V-doped β-Ga2O3 (C2/m, 4.17% of Ga sites substituted, 1.6×10²¹ cm⁻³), neutral dopant in a periodic supercell, site coordinated by 6 O, undoped r2SCAN lattice parameters, Cs site symmetry, without SOC by TASK on r2SCAN geometries (remark: not checked against measurements) → calculated mean energy of the third-lowest majority-spin V d level in the gap (above the valence band edge) 3.51 eV, calculated bottom of the third-lowest majority-spin V d level in the gap (above the valence band edge) 3.49 eV, calculated top of the third-lowest majority-spin V d level in the gap (above the valence band edge) 3.52 eV, filling of the third-lowest majority-spin V d level in the gap 0.0 %, share on V of the third-lowest majority-spin V d level in the gap 89 %